First-principles data

ordered PtGe₀.₅Si₀.₅(100) (space group No. 51), 9.8 Å thin film; vdW-DF (remark: doubtful); WF: 4.76 eV